DFT results

LDA run on orthorhombic NiGe in Pnma, (010) surface, 7.0 Å film finished: density of electronic states g(E) within roughly 0.4 eV on either side of the Fermi level = 0.497 states/eV per atom
GGA-PBE run on FeVN₂Cl₂ in P6̄m2, substitutional sulfur impurity at the nitrogen site, 12.5% S finished: density of electronic states g(E) within roughly 0.4 eV on either side of the Fermi level = 0.292 states/eV per atom, near-E_F spin polarization = -21.55 %, total spin moment m_s of the cell = 16.2 μ_B, largest local magnetic moment (spin contribution) = 3.398 μ_B
r²SCAN run on HfTaC₂ in Cm, substitutional nitrogen impurity at the carbon site (site 1 of 6), 8.33% N finished: density of electronic states g(E) within roughly 0.4 eV on either side of the Fermi level = 0.254 states/eV per atom
r²SCAN run on SnGe in P21/m, neutral Ge vacancy (next to 4 Sn), 24-atom cell finished: density of electronic states g(E) within roughly 0.4 eV on either side of the Fermi level = 0.220 states/eV per atom
SCAN run on ZnMn₂Se₄ in I4₁/amd finished: density of electronic states g(E) within roughly 0.4 eV on either side of the Fermi level = 0.338 states/eV per atom, near-E_F spin polarization = 98.69 %, largest local magnetic moment (spin contribution) = 4.026 μ_B
GGA-PBE run on Hf3Ti3NiAl2 in Amm2 finished: density of electronic states g(E) within roughly 0.4 eV on either side of the Fermi level = 1.012 states/eV per atom
revTPSS run on NbSnS₂ in P6₃/mmc, substitutional arsenic impurity at the tin site, 1 in 8 finished: density of electronic states g(E) within roughly 0.4 eV on either side of the Fermi level = 0.315 states/eV per atom
vdW-DF-C09 run on SnPb3Ge4Si4 in P1 finished: density of electronic states g(E) within roughly 0.4 eV on either side of the Fermi level = 0.270 states/eV per atom, excess enthalpy over a mechanical mixture of Ima2 SnGeSi and Ima2 PbGeSi = 10.52 meV atom⁻¹
GGA-PBEsol run on hexagonal Ni₃Sn, substitutional cadmium impurity at the tin site, 1 in 6 (remark: doubtful) finished: density of electronic states g(E) within roughly 0.4 eV on either side of the Fermi level = 0.816 states/eV per atom
r2SCAN+SOC run on ZrWMo₂Si₄ in Pmm2, substitutional scandium impurity at the tungsten site, 1 in 4 finished: density of electronic states g(E) within roughly 0.4 eV on either side of the Fermi level = 0.405 states/eV per atom
GGA-PBEsol run on CoNi₃Si₈ in Pm3̄m, substitutional aluminum impurity at the silicon site, 12.5% Al (remark: doubtful) finished: density of electronic states g(E) within roughly 0.4 eV on either side of the Fermi level = 0.230 states/eV per atom
SCAN run on Re in P6₃/mmc finished: density of electronic states g(E) within roughly 0.4 eV on either side of the Fermi level = 0.664 states/eV per atom
GGA-PBEsol run on theta-TaN finished: density of electronic states g(E) within roughly 0.4 eV on either side of the Fermi level = 0.059 states/eV per atom
LDA (VWN) run on ordered Zr₀.₅Ti₀.₅N in R3̄m, substitutional hafnium impurity at the zirconium site, 25% Hf finished: density of electronic states g(E) within roughly 0.4 eV on either side of the Fermi level = 0.364 states/eV per atom
GGA-PBE run on post-perovskite CaIrO₃, neutral iridium vacancy, 30-atom cell (remark: doubtful) finished: density of electronic states g(E) within roughly 0.4 eV on either side of the Fermi level = 0.688 states/eV per atom, total spin moment m_s of the cell = 0.003 μ_B, largest local magnetic moment (spin contribution) = 0.000 μ_B, near-E_F spin polarization = -8.16 %
MS2 run on WSiC₂ in P3m1, neutral copper interstitial defect, 36-atom cell finished: density of electronic states g(E) within roughly 0.4 eV on either side of the Fermi level = 0.298 states/eV per atom
rev-vdW-DF2 run on WZrSeTe₃ in P3m1, substitutional antimony impurity at the zirconium site, 1 in 4 finished: density of electronic states g(E) within roughly 0.4 eV on either side of the Fermi level = 0.388 states/eV per atom
GGA-PBE run on NbWSe₂Te₂ in P3m1 finished: density of electronic states g(E) within roughly 0.4 eV on either side of the Fermi level = 0.456 states/eV per atom
AM05 run on Al₂Cu in P3̄m1, substitutional zinc impurity at the aluminum site, 25% Zn finished: density of electronic states g(E) within roughly 0.4 eV on either side of the Fermi level = 0.314 states/eV per atom
GGA-PBEsol run on TiSn₂Se₆, atomically thin sheet finished: density of electronic states g(E) within roughly 0.4 eV on either side of the Fermi level = 0.261 states/eV per atom
PBE+D2 run on ordered NbMoS₂.₅Se₁.₅ in P3m1 (remark: doubtful) finished: density of electronic states g(E) within roughly 0.4 eV on either side of the Fermi level = 0.382 states/eV per atom
GGA-PBE run on Hf₂PdAl₃ in R3̄m, substitutional gold impurity at the palladium site, 1 in 4 finished: density of electronic states g(E) within roughly 0.4 eV on either side of the Fermi level = 0.761 states/eV per atom
r²SCAN run on Pd₄Ni₂Ge₃ in Amm2, substitutional lithium impurity at the palladium site (site 3 of 3), 6.25% Li finished: density of electronic states g(E) within roughly 0.4 eV on either side of the Fermi level = 0.247 states/eV per atom
LDA run on Ti4CN3 in Pm-3m, Nb substituting for Ti (next to 6 N), 25% Nb finished: density of electronic states g(E) within roughly 0.4 eV on either side of the Fermi level = 0.370 states/eV per atom